Simulation summary

compound  space group  case  method  result
AlBN2  P3m1  -  MACE-MPA-0+D3(BJ) (machine-learned potential)  volume 8.1 Å³/atom
ordered Sn0.25Ge0.75O2  Cmmm  +2.4% uniaxial strain along [010], other dimensions held  rigid-ion Morse (force field)  energy relative to the unstrained cell 8.021 meV/atom; uniaxial stress, positive in tension 10.31 GPa